{"compound": "diamond-cubic Ge", "space_group": "Fd-3m", "system": "interstitial Ti, at the measured lattice, charge +1, spin 3/2, about Td symmetry, nucleus: Ge with 4 Ge at 2.45 Å, 6.33 Å from the atom with the most spin, mean of 24 alike", "method": "PBEsol on HSE06 geometries", "remark": "the isotropic part lacks core polarization", "isotropic ⁷³Ge hyperfine constant [MHz]": -1.37, "⁷³Ge anisotropic hf coupling A_aniso (A∥ = A_iso + 2A_aniso) [MHz]": -0.06}
{"compound": "rutile germania", "space_group": "P4₂/mnm", "system": "point defect Mo_Ge, charge +1, spin 1/2, about D2h symmetry, nucleus: Ge with 6 O at 1.87 to 1.94 Å, 3.47 Å from the atom with the most spin, mean of 4 alike", "method": "r²SCAN on HSE06 geometries", "remark": "the isotropic part lacks core polarization", "isotropic ⁷³Ge hyperfine constant [MHz]": -10.6, "⁷³Ge anisotropic hf coupling A_aniso (A∥ = A_iso + 2A_aniso) [MHz]": -0.41}
{"compound": "diamond (carbon)", "system": "nearest-neighbor Be_C–Ge_C pair, charge -1, spin 1/2, about C3v symmetry, nucleus: Ge with 3 C at 1.80 Å and 1 Be at 1.88 Å, part of the defect and with the most spin", "method": "r²SCAN on HSE06 geometries", "remark": "the isotropic part lacks core polarization", "isotropic ⁷³Ge hyperfine constant [MHz]": -281, "⁷³Ge anisotropic hf coupling A_aniso (A∥ = A_iso + 2A_aniso) [MHz]": -26.0}
{"compound": "alpha-Al2O3", "space_group": "R-3c", "system": "Ge on Al's site next to Mg on Al's site, charge -1, spin 1/2, about C3 symmetry, nucleus: Ge with 6 O at 2.02 to 2.04 Å, part of the defect and with the most spin", "method": "r²SCAN on HSE06 geometries", "remark": "this charge is never the stable one; the isotropic part lacks core polarization", "isotropic ⁷³Ge hyperfine constant [MHz]": -1545, "⁷³Ge anisotropic hf coupling A_aniso (A∥ = A_iso + 2A_aniso) [MHz]": -2.56}
{"compound": "zinc-blende Si₀.₅Ge₀.₅", "space_group": "F-43m", "system": "point defect Y_Si, an ordered alloy, charge 0, spin 1/2, about Cs symmetry, nucleus: Ge with 4 Si at 2.40 to 2.42 Å, 3.24 Å from the atom with the most spin", "method": "r²SCAN on HSE06 geometries", "remark": "sensitive to the k-mesh; rough, as it's sensitive to the k-mesh; the isotropic part lacks core polarization", "isotropic ⁷³Ge hyperfine constant [MHz]": -11.1, "⁷³Ge anisotropic hf coupling A_aniso (A∥ = A_iso + 2A_aniso) [MHz]": -0.95}